Simulation summary

formula & space group & theory & magnetic moment [μB per atom] \\
\hline
Li2CaBr4 & Cmmm & DFT-r2SCAN & 0.00 \\
Ba3CrS5 & P63/mcm & DFT-r2SCAN & 0.00 \\
strontium pyrotantalate & Cmcm & DFT-r2SCAN & 0.00 \\
barium yttrium selenide BaY$_2$Se$_4$ & Pnma & DFT-r2SCAN & 0.00 \\
K4SnO4 & P-1 & DFT-r2SCAN & 0.00 \\
thallium titanium oxide Tl$_2$TiO$_3$ & Pnma & DFT-r2SCAN & 0.00 \\
Co21Al2B6 & Fm-3m & DFT-r2SCAN & 0.90 \\
disodium diselenide & P6$_3$/mmc & DFT-r2SCAN & 0.00 \\